Calculated properties

At the r2SCAN level, NiAs-type CoSe [P63/mmc] shows a maximum atomic magnetic moment μ_max of 1.53 μB, a saturation magnetic polarisation J_s of 0.52 T, an absolute value of the spin polarization at E_F of 6 % and a lowest energy among non-FM spin configurations, referenced to FM of 12.7 meV per magnetic atom.